Simulation summary

SiH3Cl adsorbed on the clean, buckled-dimer Si(100)-p(2×2) surface, coverage 0.85 per nm², reacted: split into SiH3 (on Si) and Cl (on Si), 1 Si-Cl bond opened by rev-vdW-DF2//r²SCAN+rVV10 (remark: the same calculation in r2SCAN+rVV10 missed its lab check; other products may be lower) → reactive adsorption energy E_ads vs. gas-phase adsorbate (more negative = stronger binding) -2.15 eV
a-In–Ga–Zn–O with cation ratio In:Ga:Zn = 2:1:1, In atom (bonded to 6 O; 3.84 Å from the defect) at interstitial H (charge -1; as H on metal; nearest metals Ga at 1.6 Å, In at 2.1 Å, Ga at 2.9 Å, Ga at 3.3 Å and Ga at 3.7 Å) by HSE06 on r²SCAN geometries (remark: such values missed their lab check, which had only other elements; a learned potential made the glass; usually not the lowest form at this charge; includes a lasting rearrangement of the glass; the sign means little, as η is near 1) → QCC C_Q for In-115 -115 MHz
Ir [Fm-3m, No. 225], (465) surface, unreconstructed (111) vicinal by RPBE on rescaled PBEsol geometries (remark: not checked against measurements) → workfunction 5.15 eV; vs observed: Ir (fcc, Fm-3m): work function 5.3 eV (polycrystal)
dissociative ionization of gas-phase ReO2Cl2 by electron impact to give ReO2Cl⁺ + Cl + 2e⁻ by r²SCAN-D4//ωB97X-D3(BJ) (remark: not checked against measurements) → 0 K thermochemical threshold energy 13.02 eV
thermal ALD of TaSi2 on Si-terminated TaSi2(10-12) from TaBr5, then SiH2Cl2, doses: 10 Pa for 2 s then 100 Pa for 10 s, with 5 s purges by a mean-field microkinetic model on rev-vdW-DF2 (worse than guessing on published processes) (remark: this model missed its lab check; some by-products' volatility is assumed; no growth of TaSi2; that may be false, as this functional puts deposition too far uphill) → net per-cycle Si growth at 200 °C 0.025 atoms/nm², net per-cycle Ta growth at 200 °C 0.012 atoms/nm²
process e⁻ + ZnH(SiH3) → ZnH + SiH3⁻ (dissociative attachment, gas phase) by r²SCAN-D4//ωB97X-D3(BJ) (remark: not checked against measurements) → 0 K thermochemical threshold energy 1.49 eV
amorphous Ga2O3 (a-Ga2O3), O atom (neighbours Ga at 1.79 Å (which has 4 O), Ga at 1.79 Å (4 O)), pristine structure from quench run 2, 1 eV line broadening, absolute energy scale set by the measured peak of ZnO by r²SCAN with half a core hole (remark: such values missed their lab check; a learned potential made the glass) → oxygen K-edge XAS onset (0.25 Mb cross-section threshold) 532.14 eV, centroid energy of the O K-edge absorption spectrum between 528 and 548 eV 539.17 eV, E_peak (O K-edge XAS, peak 1 of 4) 534.3 eV, energy of the 2nd of 4 peaks in the O K-edge XANES 536.2 eV, photon energy at the 3rd of 4 O K-edge absorption maxima 540.9 eV, O K-edge XANES peak energy (peak 4 of 4) 543.8 eV
h-BN on monolayer MoS2, mean line of the regular B atoms inside the h-BN in a stack by HSE06 ΔSCF on HSE06+D3(BJ) geometries (remark: one small model of the interface) → core-level B 1s binding energy (from the valence band maximum of monolayer MoS2, calibrated to one measured line) 188.67 eV
amorphous indium zinc oxide with an atomic In:Zn ratio of 1:3, In atom (bonded to 5 O; to 6 O without the defect; 2.57 Å from the defect) at an O vacancy (charge +2; the missing O was bonded to 4 In; nearest metals In at 2.2 Å, In at 2.5 Å, In at 2.6 Å, In at 2.6 Å and Zn at 2.9 Å) by r²SCAN (remark: not checked against measurements; a learned potential made the glass; without the cell's charged background, about 0.2 eV higher per unit of positive charge; with the core hole its sign may differ) → initial-state In 1s core-level binding energy shift relative to the In average in the defect-free film -0.04 eV, initial-state In 1s core-level shift (CLS) from the same atom's binding energy in the pristine structure 0.35 eV
amorphous InGaZnO4 cooled from the melt at 270 K/ps, O atom (neighbours Ga at 1.87 Å (which has 4 O), Zn at 1.98 Å (4 O), Zn at 2.07 Å (4 O), In at 2.20 Å (6 O)), pristine structure from quench run 1, 1 eV line broadening, absolute energy scale set by the measured peak of ZnO by LAK with a full core hole on r²SCAN geometries (remark: not checked against measurements; a learned potential made the glass) → O K-edge absorption cross section at the 1st of 2 peaks 0.95 Mb, absolute height of the 2nd of 2 peaks in the oxygen K-edge absorption spectrum 1.05 Mb
the reaction ScCp2Cl(g) + 12 Al(CH3)2Cl(g) → Al3Sc(s) + 2 AlCp(g) + 6 Al(CH3)Cl2(g) + AlCl(g) + 18 CH3(g) by r²SCAN+rVV10//rev-vdW-DF2 (remark: this method missed its lab check, putting depositions too far uphill) → ΔE_el for the reaction 35.68 eV, reaction free energy ΔG(T = 200 °C, p_i = 1 bar for each gas) 25.38 eV, reaction free energy ΔG(T = 300 °C, p_i = 1 bar for each gas) 23.59 eV, reaction free energy ΔG(T = 400 °C, p_i = 1 bar for each gas) 21.82 eV
oxidation of the germanium model compound Ge(GeH3)F2–GeH3 at its Ge–Ge bond by the HO2⁻ anion in water, 3 extra explicit H2O, [etchant] = 1 M, multistep oxidation pathway by ωB97M-V/C-PCM//B3LYP-D4 (remark: this method missed its lab check; the change with temperature is unreliable; probably too high, as this functional overestimates saddles with a long O-O bond; ωB97M-V's barriers for Ge and SiGe are far above those from measured etch rates) → per-bond log10 TST rate (rate in s⁻¹) for 1 M etchant at T = 80 °C -1.5
β-Si3N4, N self-interstitial, charge 0, spin 1/2, about Cs symmetry, nucleus: N with 3 Si at 1.71 to 1.74 Å, 2.73 Å from the atom with the most spin, mean of 2 alike by HSE → p-orbital spin population in the atom's PAW sphere 0.007 electrons
amorphous Al2O3 with 7.2 F per nm², reaction Al(CO)* + 3 F* → Al vacancy + AlF3(CO)(g) at a top Al atom (originally bonded to 2 O and 2 F), 1.11 nm² cell by RPBE//r²SCAN+rVV10 (remark: not checked against measurements; a state may be metastable; one patch of a glass that a learned potential made; the surface is metastable, as it has a lower form) → energy to desorb the etch product 0.85 eV
Y5Ir2 [C2/c, No. 15], r2SCAN-relaxed structure, b < c < a by PBEsol + Boltzmann transport with a constant mean free path (remark: the same calculation in r2SCAN missed its lab check; a component's sign depends on the scattering that is assumed) → direction-averaged initial slope dρ_H/dB of the ordinary Hall resistivity at 295 K (negative if electron-like) -2.56 ×10⁻¹⁰ m³/C
cyclo[CH(O)CHCHCHCH](ads) → CHCHCHCHCHO(ads) on Mo(110) by rev-vdW-DF2 → C–C separation in the transition state of the bond undergoing scission 1.94 Å, magnitude of the imaginary frequency at the transition state in the rigid-slab approximation 373 cm⁻¹, net atomic Bader charges summed over the adsorbate in the transition state -1.81 e, ZPE difference between transition state and initial state -0.10 eV
NiAl-on-NiAl(110) thermal ALD (Al/Ni-terminated starting surface, Ni(PF3)4 pulse then Al(CH3)3 pulse), doses: 10 Pa for 2 s then 100 Pa for 10 s, with 5 s purges by a mean-field microkinetic model on optB88-vdW//rev-vdW-DF2 (worse than guessing on published processes) (remark: this model missed its lab check; saturation is unsure, as dense layers rebuild the surface; no growth of NiAl, with solid C favoured; that may be false, as this functional puts deposition too far uphill) → net per-cycle Al growth at 100 °C 0.00 atoms/nm², net per-cycle Ni growth at 100 °C 0.00 atoms/nm², net per-cycle Al growth at 200 °C 0.00 atoms/nm², net per-cycle Ni growth at 200 °C 0.00 atoms/nm²
an O vacancy in amorphous In-Ga oxide (In:Ga = 1:1), 180-atom sample no. 4 by DD-PBE0 (remark: a learned potential made the glass; not checked against measurements; corrected for the glass's own relaxation) → +2/0 transition level depth below the conduction band edge, from the global-minimum site of each charge state 0.35 eV
amorphous In2O3 (a-In2O3), In atom (neighbours O at 2.12, 2.16, 2.17, 2.20 and 2.33 Å; H at 1.90 Å; nearest metal In at 3.21 Å; 1.9 Å from the defect) at an O vacancy holding two H (charge 0; as two H on metals; the missing O was bonded to 4 In; nearest metals In at 2.0 Å, In at 2.2 Å, In at 2.3 Å, In at 2.6 Å and In at 3.7 Å) by r²SCAN (remark: such values missed their lab check, which had only other elements; a learned potential made the glass) → QCC C_Q for In-115 141 MHz, EFG asymmetry parameter η 0.02
bare Cu(111), reaction Ru(EtCp)(NC4H4) → C11H12NRu* + H* (by C-H scission; Ru(EtCp)(NC4H4) = (ethylcyclopentadienyl)(pyrrolyl)ruthenium), 0.88 nm² cell by optB88-vdW//r²SCAN+rVV10 (remark: not checked against measurements) → annealed-surface reaction energy, separated reactants to adsorbed products -0.88 eV
loss of Cl⁻ from SnCl3(OSiH3) on gas-phase electron attachment to leave neutral SnCl2(OSiH3) by PBE0-D3(BJ)//ωB97X-D3(BJ) (remark: not checked against measurements) → 0 K thermochemical threshold energy 0.01 eV
CdTe [F-43m, No. 216], under [100] uniaxial tensile stress by r²SCAN → volume strain ε_V in tension at ε = 30% 8.4 %
amorphous In-Ga-Zn oxide (In:Ga:Zn = 3:1:2), O atom (bonded to 1 In and 2 Ga; 2.82 Å from the defect) at an O vacancy holding two H (charge 0; as two H on metals; the missing O was bonded to 2 In, 1 Ga and 1 Zn; nearest metals In at 2.1 Å, In at 2.1 Å, Ga at 2.3 Å, Zn at 2.8 Å and Ga at 3.3 Å) by r²SCAN (remark: such values missed their lab check; a learned potential made the glass; includes a lasting rearrangement of the glass) → ¹⁷O quadrupole coupling constant (C_Q) 5.16 MHz, EFG asymmetry parameter η 0.57
the gas-phase reaction Ga(MeCp) → Ga + MeCp by a collision-limit estimate on ωB97M-V//PBE0-D3(BJ) (remark: not checked against measurements) → log10 of the upper-bound first-order rate constant (s⁻¹) in the high-pressure limit at 200 °C -20.2, log10 of the upper-bound first-order rate constant (s⁻¹) in the high-pressure limit at 300 °C -13.7, log10 of the upper-bound first-order rate constant (s⁻¹) in the high-pressure limit at 400 °C -9.1
CaIrIn4 [Pmma, No. 51], r2SCAN-relaxed structure, b < c < a by GGA-PBEsol → mean Fermi velocity v_F 7.12 ×10⁵ m/s
CH3CC on Al/Ir-terminated IrAl(110) by rev-vdW-DF2 → d_min(C–Ir), adsorbate C to surface Ir 1.91 Å, d_min(C–Al), adsorbate C to surface Al 2.19 Å, maximum C-C bond length within the adsorbate 1.51 Å, C–H bond distance in the adsorbate 1.10 Å
a shorted capacitor of tetragonal (P4mm) BaTiO3 (001) between Ir-ended IrAl(001) electrodes, 16 cation planes thick, ending in TiO2 below and BaO above, CsCl-type IrAl strained to fit the film, abrupt single-domain model, polarized toward the top interface, planes counted from the interface that the polarization points away from by r²SCAN+rVV10 (remark: not checked against measurements; the electrode is strained by up to 6.2%) → average Bader charge of the cations in cation plane 13 2.28 e, average Bader charge of the cations in cation plane 14 1.57 e, average Bader charge of the cations in cation plane 15 2.27 e, average Bader charge of the cations in cation plane 16 1.53 e
zinc blende SiGe, B atom occupying a Ge lattice site neighboring a missing Si atom, an ordered alloy, charge -1, spin 1, about C3v symmetry, nucleus: Si with 4 Ge at 2.40 to 2.42 Å, 2.42 Å from the atom with the most spin, mean of 3 alike by PBEsol on HSE06 geometries (remark: the ground state is unsure; the isotropic part lacks core polarization) → ²⁹Si isotropic hyperfine coupling constant -4.81 MHz, anisotropic part b of the silicon-29 hyperfine interaction (where A∥ = a + 2b) -0.94 MHz
RuAl [Pm-3m, No. 221], one-dimensional strain normal to (110), laterally clamped by r²SCAN (remark: run without spin, though a magnetic state lies lower at the highest stress; past the first instability in r2SCAN) → energy relative to the unstrained structure at 18% tensile strain 340.5 meV per atom, energy relative to the unstrained structure at 21% tensile strain 433.8 meV per atom, energy relative to the unstrained structure at 24% tensile strain 530.2 meV per atom, energy relative to the unstrained structure at 27% tensile strain 627.5 meV per atom, energy relative to the unstrained structure at 30% tensile strain 724.0 meV per atom, energy relative to the unstrained structure at 33% tensile strain 818.0 meV per atom
a free-standing (001) film of 2 cation layers cut from polar orthorhombic (Pca21) Hf0.5Zr0.5O2, polar axis c, Hf and Zr in alternate planes, with 2 H2O taken up on each face and 1 × (H⁺ taken off on the positive face and H⁺ added on the negative face) per 26 Å² cell by r²SCAN on r²SCAN+rVV10 geometries (remark: not checked against measurements) → surface energy γ (mean of both faces, relative to the crystal and free H2O at 0 K) -0.22 J m-2, E − E_ref (ref.: bulk monoclinic P21/c with isolated H2O at 0 K) -122.5 meV per cation, bulk energy of the parent phase with respect to monoclinic P21/c bulk 55.3 meV per cation
gaseous B2(OH)4, name: tetrahydroxydiboron by CCSD(T)//ωB97X-D3(BJ) (remark: the ion is at best metastable) → adiabatic ionization energy 9.61 eV
single Li atom on free-standing monolayer 1H-WSe2 with one Se of the top layer substituted by O, adsorbed from above, 81-atom sheet supercell by HSE06+rVV10 on r²SCAN+rVV10 geometries (remark: the spin state depends on the k-mesh) → E_HOMO − E_vac (atom side) -3.56 eV, E_LUMO − E_vac (atom side) -3.29 eV